| Formula | Space group | Case | Method | Remark | Result |
|---|---|---|---|---|---|
| Rb2Na3CrO4 | Ibam | - | DFT (r2SCAN) | - | net moment 0.30 μB per atom |
| Rb5NaSe3 | P-62m | - | revPBE+D3(BJ) | - | computed band gap 1.28 eV |
| trigonal HfMo2N3 | P-3m1 | - | PBE+rVV10L | - | density of states within about 0.2 eV of the Fermi level 0.497 states/eV per atom |
| monoclinic Ge3N8Sn3 | Pm | (001) in-plane biaxial strain of -2.25% | mBJ | doubtful | hole mass (harmonic mean over directions) 2.013 m_e |